{"formula": "BaBiSbO6", "sg": "P-31c, #163", "xc": "r2SCAN shifted to the HSE06 gap", "zero-frequency electronic refractive index": 1.90, "clamped-ion dielectric permittivity ε(∞)": 3.62, "refractive index n (λ = 589 nm)": 1.96, "birefringence in the long-wavelength limit": 0.068, "birefringence at 589 nm": 0.079, "constringence": 22}
{"formula": "PbZrF6", "sg": "Cmme, #67", "xc": "r2SCAN shifted to the HSE06 gap", "zero-frequency electronic refractive index": 1.69, "clamped-ion dielectric permittivity ε(∞)": 2.85, "refractive index n (λ = 589 nm)": 1.71, "birefringence in the long-wavelength limit": 0.017, "birefringence at 589 nm": 0.017, "constringence": 51}
{"formula": "C6H12O", "sg": "Pc, #7", "xc": "r2SCAN+rVV10 shifted to the HSE06 gap", "zero-frequency electronic refractive index": 1.58, "clamped-ion dielectric permittivity ε(∞)": 2.50, "refractive index n (λ = 589 nm)": 1.59, "birefringence in the long-wavelength limit": 0.019, "birefringence at 589 nm": 0.020, "constringence": 73}
{"formula": "CsNpVO6", "sg": "Imma, #74", "xc": "r2SCAN shifted to the HSE06 gap", "zero-frequency electronic refractive index": 2.44, "clamped-ion dielectric permittivity ε(∞)": 5.97, "refractive index n (λ = 589 nm)": 2.71, "birefringence in the long-wavelength limit": 0.187, "birefringence at 589 nm": 0.269, "direct absorption edge (α = 1 μm⁻¹) [eV]": 2.63}
{"formula": "Cs3NaOs2O9", "sg": "P63/mmc, #194", "xc": "r2SCAN shifted to the HSE06 gap", "zero-frequency electronic refractive index": 2.69, "clamped-ion dielectric permittivity ε(∞)": 7.24, "birefringence in the long-wavelength limit": 1.194, "birefringence at 589 nm": 2.032, "direct absorption edge (α = 1 μm⁻¹) [eV]": 0.91, "calculated absorption edge offset above E_g [eV]": 0.00}
{"formula": "Te2I2Br2", "sg": "P1, #1", "xc": "r2SCAN+rVV10 shifted to the HSE06 gap", "zero-frequency electronic refractive index": 2.97, "clamped-ion dielectric permittivity ε(∞)": 8.80, "refractive index n (λ = 589 nm)": 4.32, "birefringence in the long-wavelength limit": 0.671, "birefringence at 589 nm": 2.225, "direct absorption edge (α = 1 μm⁻¹) [eV]": 1.90}
{"formula": "Sr2SnSeS3", "sg": "Ama2", "xc": "r2SCAN+rVV10 shifted to the HSE06 gap", "zero-frequency electronic refractive index": 2.27, "clamped-ion dielectric permittivity ε(∞)": 5.17, "refractive index n (λ = 589 nm)": 2.40, "birefringence in the long-wavelength limit": 0.040, "birefringence at 589 nm": 0.047, "constringence": 13}
{"formula": "TmBO3", "sg": "C2/c, #15", "xc": "r2SCAN shifted to the HSE06 gap", "zero-frequency electronic refractive index": 1.78, "clamped-ion dielectric permittivity ε(∞)": 3.15, "refractive index n (λ = 589 nm)": 1.79, "birefringence in the long-wavelength limit": 0.010, "birefringence at 589 nm": 0.010, "constringence": 73}
{"formula": "Li2Fe3(P2O7)2", "sg": "P21/c, #14", "xc": "r2SCAN+U shifted to the HSE06 gap", "zero-frequency electronic refractive index": 1.68, "clamped-ion dielectric permittivity ε(∞)": 2.82, "refractive index n (λ = 589 nm)": 1.69, "birefringence in the long-wavelength limit": 0.015, "birefringence at 589 nm": 0.016, "constringence": 59}
{"formula": "Cs3RbCr2O8", "sg": "P-3m1, #164", "xc": "r2SCAN shifted to the HSE06 gap", "zero-frequency electronic refractive index": 1.81, "clamped-ion dielectric permittivity ε(∞)": 3.27, "refractive index n (λ = 589 nm)": 1.86, "birefringence in the long-wavelength limit": 0.026, "birefringence at 589 nm": 0.028, "constringence": 23}
{"formula": "C2H24Co2N22O8", "sg": "P-1, #2", "xc": "r2SCAN+rVV10 shifted to the HSE06 gap", "zero-frequency electronic refractive index": 1.82, "clamped-ion dielectric permittivity ε(∞)": 3.31, "refractive index n (λ = 589 nm)": 1.88, "birefringence in the long-wavelength limit": 0.341, "birefringence at 589 nm": 0.419, "constringence": 17}
{"formula": "K3SeF", "sg": "Pm-3m, #221", "xc": "r2SCAN+rVV10 shifted to the HSE06 gap", "zero-frequency electronic refractive index": 1.81, "clamped-ion dielectric permittivity ε(∞)": 3.29, "refractive index n (λ = 589 nm)": 1.88, "constringence": 15, "direct absorption edge (α = 1 μm⁻¹) [eV]": 3.41, "calculated absorption edge offset above E_g [eV]": 0.02}
{"formula": "RbNiAsF6", "sg": "P3, #143", "xc": "r2SCAN+U shifted to the HSE06 gap", "zero-frequency electronic refractive index": 1.53, "clamped-ion dielectric permittivity ε(∞)": 2.33, "refractive index n (λ = 589 nm)": 1.54, "birefringence in the long-wavelength limit": 0.056, "birefringence at 589 nm": 0.061, "constringence": 45}
{"formula": "KPuO(PO4)", "sg": "C2/c", "xc": "r2SCAN shifted to the HSE06 gap", "zero-frequency electronic refractive index": 1.81, "clamped-ion dielectric permittivity ε(∞)": 3.29, "refractive index n (λ = 589 nm)": 1.88, "birefringence in the long-wavelength limit": 0.341, "birefringence at 589 nm": 0.459, "direct absorption edge (α = 1 μm⁻¹) [eV]": 3.09}
{"formula": "Na2Hg2PoO6", "sg": "C2/m, #12", "xc": "r2SCAN shifted to the HSE06 gap", "zero-frequency electronic refractive index": 1.99, "clamped-ion dielectric permittivity ε(∞)": 3.97, "refractive index n (λ = 589 nm)": 2.07, "birefringence in the long-wavelength limit": 0.270, "birefringence at 589 nm": 0.287, "constringence": 15}
{"formula": "MgSO4", "sg": "Pnma", "xc": "r2SCAN shifted to the HSE06 gap", "zero-frequency electronic refractive index": 1.59, "clamped-ion dielectric permittivity ε(∞)": 2.52, "refractive index n (λ = 589 nm)": 1.60, "birefringence in the long-wavelength limit": 0.017, "birefringence at 589 nm": 0.018, "constringence": 91, "lab value": "MgSO4 (orthorhombic): refractive index 1.56 (at 589 nm, 298 K)"}